Computed values

r2SCAN meta-GGA gives Li₆BeN₃ in R-3m (remark: the magnetic order is undecided) a magnetic moment of 0.10 Bohr magnetons per atom.

r2SCAN meta-GGA predicts that CrB3P5 in P3m1 has a magnetic moment of 0.00 Bohr magnetons per atom.

r2SCAN+rVV10 gives CsMn₂Zn₂Sb₃ in P6₃/mmc a magnetic moment of 0.00 Bohr magnetons per atom.

r2SCAN+rVV10 gives Bi₃IrI₂ in C2/m a magnetic moment of 0.00 Bohr magnetons per atom.

r2SCAN meta-GGA gives Na₂Zr₂O₅ in C2/c a magnetic moment of 0.00 Bohr magnetons per atom.

r2SCAN meta-GGA gives K2BaHf2S6 in C2/m a magnetic moment of 0.00 Bohr magnetons per atom.

r2SCAN meta-GGA gives Ca₃PbSe₄ in Pm-3m a magnetic moment of 0.00 Bohr magnetons per atom.

r2SCAN+U gives NaMoO₃ in P-1 a magnetic moment of 0.20 Bohr magnetons per atom.

DFT (PBE) gives ReB in Cmcm a magnetic moment of 0.00 Bohr magnetons per atom.

r2SCAN+rVV10 predicts that Ti₂Be in P4/mmm (remark: the magnetic order is undecided) has a magnetic moment of 0.00 Bohr magnetons per atom.

r2SCAN+rVV10 gives KMn₂Cd₂P₃ in R3m a magnetic moment of 0.00 Bohr magnetons per atom.

r2SCAN+U predicts that CsPb₂FeO₆ in Pm has a magnetic moment of 0.00 Bohr magnetons per atom.